Calculated properties

r2SCAN predicts that CuHgPO4 (C2/m) has an EFG Vzz (Hg) of -41.5 ×10²¹ V/m² and an asymmetry parameter of the electric field gradient at Hg of 0.45.

r2SCAN gives NdIrIn2 (Cmcm) an EFG Vzz (Ir) of 13.9 ×10²¹ V/m², an asymmetry parameter of the electric field gradient at Ir of 0.61, an absolute value of the nuclear quadrupole coupling constant of iridium of 274 MHz and a position of the highest-frequency peak in the iridium NQR spectrum of 145 MHz.

r2SCAN gives Sc2MnIr3Si4 (P-4m2) an EFG Vzz (Mn) of 1.74 ×10²¹ V/m².

r2SCAN predicts that Sr2Au2Zn (Immm) has an EFG Vzz (Au) of 22.4 ×10²¹ V/m² and an asymmetry parameter of the electric field gradient at Au of 0.01.